Simulation summary

FePd7 (Fm-3m), neutral antisite Fe on the Pd sublattice (next to 12 Pd), periodic cell with 32 atoms / HSE12s / mean density of states in a window of roughly ±0.4 eV centred on EF: 0.392 states/eV per atom / degree of spin polarisation around EF: -47.99 % / net spin magnetic moment per cell: 27.47 μ_B / maximum atom-resolved spin moment: 4.001 μ_B
Hf5ZrN5 (C2/m), neutral interstitial O, periodic cell with 44 atoms / GGA-PBEsol / mean density of states in a window of roughly ±0.4 eV centred on EF: 0.341 states/eV per atom
La4Pd4Zn3Sn (Pm) / r2SCAN+SOC / mean density of states in a window of roughly ±0.4 eV centred on EF: 0.526 states/eV per atom
MnCo7 (Fm-3m) / r2SCAN+rVV10 / mean density of states in a window of roughly ±0.4 eV centred on EF: 0.687 states/eV per atom / degree of spin polarisation around EF: -55.21 % / maximum atom-resolved spin moment: 3.341 μ_B
Ge7Si3C4 (Cm) / GGA-PBEsol / mean density of states in a window of roughly ±0.4 eV centred on EF: 0.188 states/eV per atom
TaAlCu4 (F-43m) / WC / mean density of states in a window of roughly ±0.4 eV centred on EF: 0.704 states/eV per atom
Ca2Ru2O7 (I41/amd), substitutional Ga impurity at the Ca site, on 1 of 8 sublattice sites / HSE / mean density of states in a window of roughly ±0.4 eV centred on EF: 0.365 states/eV per atom
Pd3AgCu2Au2In4 (P3m1) / TASK / mean density of states in a window of roughly ±0.4 eV centred on EF: 0.289 states/eV per atom
Sr2Cu4GeP3 (P-4m2) / r2SCAN+D3(BJ)-ATM / mean density of states in a window of roughly ±0.4 eV centred on EF: 0.286 states/eV per atom
Co2FeSi (Fm-3m), As substituting for Fe, 1 in 8 / r²SCAN / mean density of states in a window of roughly ±0.4 eV centred on EF: 0.406 states/eV per atom / degree of spin polarisation around EF: -28.13 % / net spin magnetic moment per cell: 44.88 μ_B / maximum atom-resolved spin moment: 3.160 μ_B
α-RhBi2 / HSE / mean density of states in a window of roughly ±0.4 eV centred on EF: 0.240 states/eV per atom
Sc2Ni6B (Fm-3m), Ga substituting for B, 1 in 4 / GGA-PBEsol (remark: doubtful: the average over energy may be far from the value at the Fermi level itself, and can even change the other way) / mean density of states in a window of roughly ±0.4 eV centred on EF: 0.508 states/eV per atom
MgY2AlN (P4/mmm), neutral antisite Mg on the Al sublattice, periodic cell with 40 atoms / r²SCAN / mean density of states in a window of roughly ±0.4 eV centred on EF: 0.242 states/eV per atom
Zr3CrAl2C2 (P3m1), substitutional Mn impurity at the Cr site, on 1 of 4 sublattice sites / GGA-PBEsol / mean density of states in a window of roughly ±0.4 eV centred on EF: 0.507 states/eV per atom / degree of spin polarisation around EF: 1.76 % / net spin magnetic moment per cell: 5.518 μ_B / maximum atom-resolved spin moment: 1.941 μ_B
La3Pd3Ag3Al5Ga (P2), dopants far apart / HSE / mean density of states in a window of roughly ±0.4 eV centred on EF: 0.534 states/eV per atom
V6Mo5Ir (Immm), neutral vacancy on the vanadium sublattice (8-fold site), periodic cell with 24 atoms / HSE / mean density of states in a window of roughly ±0.4 eV centred on EF: 0.536 states/eV per atom
Ti2S3 (titanium(III) sulfide) (P-31c), neutral vacancy on the Ti sublattice (site 2 of 3), periodic cell with 40 atoms / GGA-PBEsol / mean density of states in a window of roughly ±0.4 eV centred on EF: 0.572 states/eV per atom
TaMo7N8 (Cm) / GAM / mean density of states in a window of roughly ±0.4 eV centred on EF: 0.417 states/eV per atom
FeCoRu2Ga4 (I4mm) / r²SCAN (remark: doubtful) / mean density of states in a window of roughly ±0.4 eV centred on EF: 0.541 states/eV per atom / degree of spin polarisation around EF: -14.53 % / maximum atom-resolved spin moment: 2.581 μ_B / ΔH_mix relative to FeCo3Ga4 (P4/mmm) and FeRu3Ga4 (P4/mmm): 8.855 meV atom⁻¹
Sc2SbBi (P63/mmc), P substituting for Sb, 25% P / r²SCAN / mean density of states in a window of roughly ±0.4 eV centred on EF: 0.247 states/eV per atom
Hf2TaS5Te (P1) / r2SCAN+rVV10 / mean density of states in a window of roughly ±0.4 eV centred on EF: 0.327 states/eV per atom
ZrNi2Si2 (I4/mmm) / HSE12 / mean density of states in a window of roughly ±0.4 eV centred on EF: 0.344 states/eV per atom
Ta5GaSi2 (I4/mcm), neutral vacancy on the Ta sublattice (4-fold site), periodic cell with 32 atoms / r²SCAN / mean density of states in a window of roughly ±0.4 eV centred on EF: 0.370 states/eV per atom
TiCu6GeSe8 (I-4m2), substitutional Te impurity at the Se site (next to 3 Cu and 1 Ti), on 1 of 16 sublattice sites / GGA-PBEsol / mean density of states in a window of roughly ±0.4 eV centred on EF: 0.495 states/eV per atom
SrAg2GaGe (I4mm) / r²SCAN / mean density of states in a window of roughly ±0.4 eV centred on EF: 0.379 states/eV per atom
Sc2IrInO8 (Cmmm), neutral interstitial Li, periodic cell with 24 atoms / r2SCAN+rVV10 / mean density of states in a window of roughly ±0.4 eV centred on EF: 0.407 states/eV per atom
Zr4MoIr3 (I4/mmm), neutral Zr vacancy, 32-atom cell / HSE / mean density of states in a window of roughly ±0.4 eV centred on EF: 0.316 states/eV per atom
TaNi6Zn (P-6m2), substitutional Al impurity at the Zn site, on 1 of 6 sublattice sites / r²SCAN / mean density of states in a window of roughly ±0.4 eV centred on EF: 0.790 states/eV per atom
Ta2V3W (R-3m), neutral V vacancy, 24-atom cell / r2SCAN+D3(BJ)-ATM / mean density of states in a window of roughly ±0.4 eV centred on EF: 0.750 states/eV per atom
ZnGa5O8 (I-4m2), neutral vacancy on the Ga sublattice (6-fold site), periodic cell with 28 atoms / r²SCAN / mean density of states in a window of roughly ±0.4 eV centred on EF: 0.329 states/eV per atom
TaSn4Se10 (P-3m1), substitutional Bi impurity at the Sn site (site 2 of 2), on 1 of 12 sublattice sites / HSE06+D3(BJ) / mean density of states in a window of roughly ±0.4 eV centred on EF: 0.162 states/eV per atom
Pt5Se9Te (P3m1), neutral Se vacancy (site 7 of 9), 45-atom cell / OFR2 / mean density of states in a window of roughly ±0.4 eV centred on EF: 0.287 states/eV per atom